r²SCAN predicts that BaTiN2 (P4/nmm) has a square root of the per-axis mean-square displacement (MSD) of Ba at 298 K of 0.087 angstrom, a square root of the per-axis mean-square displacement (MSD) of Ti at 298 K of 0.063 angstrom and a square root of the per-axis mean-square displacement (MSD) of N at 298 K of 0.085 angstrom.
r²SCAN gives Sm$_{2}$MnGa$_{6}$ (Fm$\bar{3}$m) a square root of the per-axis mean-square displacement (MSD) of Sm at 298 K of 0.079 angstrom, a square root of the per-axis mean-square displacement (MSD) of Mn at 298 K of 0.081 angstrom and a square root of the per-axis mean-square displacement (MSD) of Ga at 298 K of 0.086 angstrom.
r²SCAN+U gives BaCr$_{2}$(P$_{2}$O$_{7}$)$_{2}$ (P$\bar{1}$) a square root of the per-axis mean-square displacement (MSD) of Ba at 298 K of 0.106 angstrom, a square root of the per-axis mean-square displacement (MSD) of Cr at 298 K of 0.062 angstrom, a square root of the per-axis mean-square displacement (MSD) of P at 298 K of 0.065 angstrom and a square root of the per-axis mean-square displacement (MSD) of O at 298 K of 0.086 angstrom.
r²SCAN gives Dy$_{3}$Ni$_{6}$Ga$_{2}$ (Im$\bar{3}$m) a square root of the per-axis mean-square displacement (MSD) of Dy at 298 K of 0.076 angstrom, a square root of the per-axis mean-square displacement (MSD) of Ni at 298 K of 0.085 angstrom and a square root of the per-axis mean-square displacement (MSD) of Ga at 298 K of 0.080 angstrom.
r²SCAN predicts that Nd$_{2}$O$_{2}$(CN$_{2}$) (P$\bar{3}$m1) has a square root of the per-axis mean-square displacement (MSD) of Nd at 298 K of 0.073 angstrom, a square root of the per-axis mean-square displacement (MSD) of C at 298 K of 0.089 angstrom, a square root of the per-axis mean-square displacement (MSD) of O at 298 K of 0.084 angstrom and a square root of the per-axis mean-square displacement (MSD) of N at 298 K of 0.105 angstrom.
r²SCAN predicts that CdCr$_{2}$S$_{4}$ thiospinel has a square root of the per-axis mean-square displacement (MSD) of Cd at 298 K of 0.095 angstrom, a square root of the per-axis mean-square displacement (MSD) of Cr at 298 K of 0.078 angstrom and a square root of the per-axis mean-square displacement (MSD) of S at 298 K of 0.083 angstrom.
r²SCAN predicts that CaLu$_{2}$O$_{4}$ (Pnma) has a square root of the per-axis mean-square displacement (MSD) of Ca at 298 K of 0.087 angstrom, a square root of the per-axis mean-square displacement (MSD) of Lu at 298 K of 0.063 angstrom and a square root of the per-axis mean-square displacement (MSD) of O at 298 K of 0.081 angstrom.
r²SCAN gives OsSbSe (P2$_{1}$/c) a square root of the per-axis mean-square displacement (MSD) of Os at 298 K of 0.051 angstrom, a square root of the per-axis mean-square displacement (MSD) of Sb at 298 K of 0.059 angstrom and a square root of the per-axis mean-square displacement (MSD) of Se at 298 K of 0.058 angstrom.
r²SCAN predicts that Ba$_{3}$Er$_{2}$Cu$_{2}$PtO$_{10}$ (C2/m) has a square root of the per-axis mean-square displacement (MSD) of Ba at 298 K of 0.085 angstrom, a square root of the per-axis mean-square displacement (MSD) of Er at 298 K of 0.065 angstrom, a square root of the per-axis mean-square displacement (MSD) of Cu at 298 K of 0.072 angstrom, a square root of the per-axis mean-square displacement (MSD) of Pt at 298 K of 0.056 angstrom and a square root of the per-axis mean-square displacement (MSD) of O at 298 K of 0.085 angstrom.
r²SCAN predicts that ordered CuGa$_{0.5}$Al$_{0.5}$O$_{2}$ (P$\bar{3}$m1) has a square root of the per-axis mean-square displacement (MSD) of Cu at 298 K of 0.092 angstrom, a square root of the per-axis mean-square displacement (MSD) of Ga at 298 K of 0.061 angstrom, a square root of the per-axis mean-square displacement (MSD) of Al at 298 K of 0.061 angstrom and a square root of the per-axis mean-square displacement (MSD) of O at 298 K of 0.065 angstrom.
r²SCAN+rVV10 gives ZrRuI$_{6}$ (P31m) a square root of the per-axis mean-square displacement (MSD) of Zr at 298 K of 0.124 angstrom, a square root of the per-axis mean-square displacement (MSD) of Ru at 298 K of 0.118 angstrom and a square root of the per-axis mean-square displacement (MSD) of I at 298 K of 0.148 angstrom.
r²SCAN predicts that Mo$_{2}$CoB$_{2}$ (Immm) has a square root of the per-axis mean-square displacement (MSD) of Mo at 298 K of 0.046 angstrom, a square root of the per-axis mean-square displacement (MSD) of Co at 298 K of 0.053 angstrom and a square root of the per-axis mean-square displacement (MSD) of B at 298 K of 0.065 angstrom.